First-principles data

1. zirconium(IV) silicate [I41/amd, tetragonal], oxygen–silicon divacancy (v_O–v_Si), charge -1, spin 1/2, about C1 symmetry, nucleus: Zr with 8 O at 1.92 to 2.38 Å, 4.51 Å from the atom with the most spin: HSE06 hybrid DFT (remark: this charge is never the stable one; the isotropic part is numerically unsure by about 3 MHz; the isotropic part lacks core polarization) zirconium-91 principal hyperfine coupling (smallest in magnitude) -3.13 MHz, zirconium-91 principal hyperfine coupling (intermediate in magnitude) -3.27 MHz, ⁹¹Zr hyperfine interaction tensor eigenvalue of greatest magnitude -5.27 MHz
2. monoclinic zirconium(IV) oxide [P21/c, monoclinic], hafnium–titanium defect pair (Hf_Zr–Ti_Zr), charge -1, spin 1/2, about C1 symmetry, nucleus: Zr with 7 O at 2.06 to 2.29 Å, 3.43 Å from the atom with the most spin: HSE06 hybrid DFT (remark: hardly checked against measurements for such a metal; the isotropic part is numerically unsure by about 3 MHz; the isotropic part lacks core polarization) zirconium-91 principal hyperfine coupling (smallest in magnitude) -3.70 MHz, zirconium-91 principal hyperfine coupling (intermediate in magnitude) -4.18 MHz, ⁹¹Zr hyperfine interaction tensor eigenvalue of greatest magnitude -4.79 MHz
3. α-aluminum(III) oxide, lanthanum–zirconium defect pair (La_Al–Zr_Al), charge +2, spin 1/2, about C1 symmetry, nucleus: Zr with 6 O at 2.00 to 2.10 Å, part of the defect, 5.41 Å from the atom with the most spin: HSE06 hybrid DFT (remark: the isotropic part is numerically unsure by about 3 MHz; the isotropic part lacks core polarization) zirconium-91 principal hyperfine coupling (smallest in magnitude) 0.08 MHz, zirconium-91 principal hyperfine coupling (intermediate in magnitude) 0.21 MHz, ⁹¹Zr hyperfine interaction tensor eigenvalue of greatest magnitude 0.26 MHz
4. ordered Hf0.5Zr0.5O2 [Pc, monoclinic], aluminum–fluorine defect pair (Al_Zr–F_O), polar orthorhombic phase, Hf and Zr in alternate (001) planes, charge -1, spin 1/2, on the O site with 1 Hf and 2 Zr at a mean 2.11 Å, about C1 symmetry, nucleus: Zr with 7 O at 2.06 to 2.29 Å, 3.49 Å from the atom with the most spin: HSE06 hybrid DFT (remark: hardly checked against measurements for such a metal; much of the isotropic part may be the PAW potential's error; the isotropic part is numerically unsure by about 3 MHz; the orbital term is left out, and may be large; the isotropic part lacks core polarization) zirconium-91 principal hyperfine coupling (smallest in magnitude) 6.46 MHz, zirconium-91 principal hyperfine coupling (intermediate in magnitude) 10.8 MHz, ⁹¹Zr hyperfine interaction tensor eigenvalue of greatest magnitude 12.6 MHz